- NbMo2CN2 (P3m1, no. 156), C-site P, 1 in every 4 substituted: PET-MAD-S 1.6 (machine-learned potential) substitution energy 1.00 eV
- HfTiSi3Ge (Cm, no. 8), Ti-site Mg (site 1 of 2), 1 in every 4 substituted: PET-OMat-S (machine-learned potential) substitution energy 2.55 eV
- WMo (C2/m), Mn substituting for W (next to 4 Mo and 4 W), 1 in 12: PBEsol substitution energy 0.58 eV
- Li2MnCoP2 (P-4m2, no. 115), Co-site Zn, 1 in every 8 substituted: PBEsol (remark: doubtful: it includes the strain energy of another functional's geometry) substitution energy 1.38 eV
- TaNbN2 (Pmma, no. 51), Nb-site Pb, 1 in every 8 substituted: PET-OMAD-S (machine-learned potential) substitution energy 6.04 eV
- MgCd2Zn2S5 (R3m), Te substituting for S (site 2 of 5), 1 in 20: r2SCAN+D3(BJ) (remark: doubtful: it includes the strain energy of another functional's geometry) substitution energy 1.86 eV
- InAu2Bi (P-6m2, no. 187), In-site Al, 1 in every 8 substituted: PET-OMat-S (machine-learned potential) substitution energy 0.10 eV
- Zn5S3Se2 (I-4m2, no. 119), Zn-site Bi (next to 4 S), 1 in every 25 substituted: PBEsol+D3(BJ) (remark: doubtful: it includes the strain energy of another functional's geometry) substitution energy 3.10 eV
- Ga2AlP2Sb (P3m1), Sn substituting for P (next to 1 Al and 3 Ga), 1 in 8: r2SCAN (remark: doubtful: it includes the strain energy of another functional's geometry) substitution energy 1.71 eV
- PdSe (P42/m, no. 84), Pd-site Sb (site 3 of 3), 1 in every 16 substituted: PBE substitution energy 0.32 eV
- CdHg2Te3 (P3m1, no. 156), Te-site As (next to 1 Cd and 3 Hg), 1 in every 12 substituted: r2SCAN substitution energy 1.10 eV
- ScInO3 (R3c, no. 161), In-site Ga, 1 in every 8 substituted: SevenNet-l3i5+D3(BJ) (machine-learned potential) substitution energy -0.36 eV
- In3Al4P3As4 (R3m, no. 160), P-site Si (site 3 of 3), 1 in every 12 substituted: PBEsol (remark: doubtful) substitution energy 1.77 eV
- MgZnSe2 (P3m1, no. 156), Zn-site Cu, 1 in every 9 substituted: PBE substitution energy 1.79 eV
- Zr3PtS4Te4 (Pm, no. 6), S-site Br (site 1 of 4), 1 in every 8 substituted: MACE-MPA-0 (machine-learned potential) (remark: doubtful: it includes the strain energy of another functional's geometry) substitution energy -0.35 eV
- SnSiO4 (Cmmm), B substituting for Si, 1 in 4: vdW-DF-cx (remark: doubtful: it includes the strain energy of another functional's geometry) substitution energy 3.98 eV